Formula & System & Functional & Remark & Difference in gas-referenced transition-state energy between the covered and clean surfaces (covered − clean) [eV] \\
\hline
the reaction Ru(tmm)(CO)3* → Ru(CO)3* + tmm* on Ru(0001) precovered with 3.1 tmm per nm² & 1.59 nm² cell, tmm: trimethylenemethane & RPBE//rev-vdW-DF2 & only an estimate, as no saddle converged; it binds differently on the clean surface; the clean surface's value is doubtful & 6.40 \\
splitting of surface-bound SiH into hydrogen and silicon adatoms on the (110) face of molybdenum precovered with 10.7 fluorine atoms per square nanometer & supercell area of 1.12 nm² & optB88-vdW//rev-vdW-DF2 & the same calculation in rev-vdW-DF2 missed its lab check on clean surfaces' barriers; the layer has a lower arrangement that the search missed; the layer rearranges into a higher form than its reference, and a lower one may exist; the saddle is mainly another motion than the bond's breaking & 0.34 \\
boron-assisted abstraction RhCl(CO)$_{2}$* + B* → Rh(CO)$_{2}$* + BCl* on Rh(111) precovered with 23.8 B per nm² & supercell area of 1.01 nm² & rev-vdW-DF2 & this method missed its lab check on clean surfaces' barriers; the layer has a lower arrangement that the search missed; the barrier may be too high, as the path starts above the reactants' lowest state; the surface itself rearranges; the layer rearranges into a lower form than its reference & 0.40 \\
reaction Al(CH3)3F* → Al(CH3)3* + F* on Al-terminated RuAl(100) precovered with 16.7 F per nm² & supercell area of 1.07 nm² & r2SCAN+rVV10//rev-vdW-DF2 & the same calculation in rev-vdW-DF2 missed its lab check on clean surfaces' barriers; the barrier may be far too high, as the path may not begin at the reactant's lowest pose; the saddle has no imaginary mode on a rigid slab; the surface itself rearranges; the layer rearranges into a higher form than its reference, and a lower one may exist; the search may have missed a lower arrangement of the layer; it binds differently on the clean surface & 2.76 \\